Task: estimate the r2SCAN+rVV10 result for N2O adsorbed on bare TiN(100) (coverage 0.86 per nm², intact) (remark: at best metastable, as a reacted form is lower in r2SCAN+rVV10).
Answer: adsorption-induced deformation energy of the surface 1.21 eV, deformation energy of the adsorbate 1.83 eV, interaction term of the adsorption energy, with adsorbate and surface in their deformed geometries -4.30 eV, nonlocal correlation contribution to the adsorption energy (dispersion) -0.21 eV, ΔE_ZPE on adsorption 0.00 eV and highest adsorbate harmonic frequency 1654 cm⁻¹